{"formula": "Co₄Sn₅", "sg": "No. 2", "xc": "r2SCAN", "remark": "the magnetic order is undecided", "total magnetic moment per atom [μB/atom]": 0.79}
{"formula": "MgTiTe", "sg": "No. 156", "xc": "r2SCAN+rVV10", "total magnetic moment per atom [μB/atom]": 0.07}
{"formula": "Fe₂CoSn", "sg": "No. 63", "xc": "r2SCAN", "total magnetic moment per atom [μB/atom]": 1.84}
{"formula": "La₂Ru₃Ge", "sg": "No. 166", "xc": "PBEsol", "total magnetic moment per atom [μB/atom]": 0.00}
{"formula": "VAsO₅", "sg": "No. 1", "xc": "r2SCAN", "total magnetic moment per atom [μB/atom]": 0.00}
{"formula": "Pd₅C₃Bi", "sg": "No. 147", "xc": "r2SCAN", "total magnetic moment per atom [μB/atom]": 0.00}
{"formula": "Pt₃Zn₅Sn₂", "sg": "No. 123", "xc": "r2SCAN", "total magnetic moment per atom [μB/atom]": 0.00}
{"formula": "Sc2BeSi3", "sg": "Fmmm", "xc": "r2SCAN", "total magnetic moment per atom [μB/atom]": 0.00}